Calculated properties

[HSE06 ΔSCF on r²SCAN+rVV10 geometries] hydroxylated wurtzite ZnO(0001) with a bridging OH density of 5.6 × 10¹⁴ cm⁻², surface Zn atom (bonded to 4 O; 1.1 Å below the adsorbate-free surface's top heavy atom) beside the adsorbed product of the step OH* + tBuOH → OtBu* + H2O, adsorption density 0.92 nm⁻² (remark: the slab has an unscreened polarization field; the slab's own field lowers the top's lines by roughly 0.2 eV against the substrate's; its calibration, in a metal, may not carry over; the product may have lower forms): Zn 2p3/2 core ionization energy (relative to the vacuum level of the surface with no adsorbate, calibrated using one experimental peak) = 1024.63 eV